F6 Pb1 Sr1 (P312) | MS0 | average electron effective mass: 1.09 m_e
B2 Ca1 S4 (Cccm) | hybrid DFT (HSE06) | average electron effective mass: 0.60 m_e
B2CS (I-42d) | DFT (LDA) | average electron effective mass: 0.36 m_e
LiAgS (F-43m) | DFT (r2SCAN) | average electron effective mass: 0.11 m_e
Bi1 Li1 O6 Sc2 (R3) | WC | average electron effective mass: 0.71 m_e
Br1 H1 I1 Sc1 (P63mc) | r2SCAN+D3(BJ) | average electron effective mass: 1.37 m_e
Lu3 Nb1 O7 (Cmcm) | DFT (r2SCAN) (remark: doubtful) | average electron effective mass: 2.20 m_e
Pt4 S5 Se3 (Pm) | optB88-vdW (remark: doubtful: the gap is so narrow that the bands may be inverted) | average electron effective mass: 0.24 m_e
Hg1 Pb2 Se5 Sn2 (Cm) | DFT (r2SCAN) | average electron effective mass: 0.23 m_e
Ga4 S3 Se2 Te1 (P1) | BLYP | average electron effective mass: 0.19 m_e
Ag1 H6 Na1 Pt1 (P312) | TASK | average electron effective mass: 0.60 m_e
F2 Pd1 S6 (C2/m) | rVV10 | average electron effective mass: 1.08 m_e
As1 O8 V2 Y1 (I-4m2) | DFT (r2SCAN) | average electron effective mass: 1.54 m_e
O8 Ti1 Zn6 (Fm-3m) | LDA+U | average electron effective mass: 0.26 m_e
Li1 O2 Tl1 (P3m1) | DFT (r2SCAN) | average electron effective mass: 0.31 m_e
Be1 Hg1 S2 (P-4m2) | DFT (PBEsol) | average electron effective mass: 0.16 m_e